trigonal Ga3NAs2 (P3m1, trigonal)
functional: DFT (PBEsol)
lowest optical phonon frequency at Γ (imaginary shown as negative): 52.53 cm⁻¹